Calculated properties

At the RPBE level, Al substituting for Ge (site 1 of 2) in Ge3Si3N8 (C2) (1 in 6) (remark: doubtful: it includes the strain energy of another functional's geometry) shows a substitution energy E_sub of -1.91 eV.

At the PET-OMAD-S (machine-learned potential) level, an As atom occupying a Te lattice site (AsTe) (site 3 of 7) in GeSb2Sc2Te7 (No. 156) (1 of 21 replaced) (remark: doubtful: it includes the strain energy of another functional's geometry) shows a substitution energy E_sub of 1.25 eV.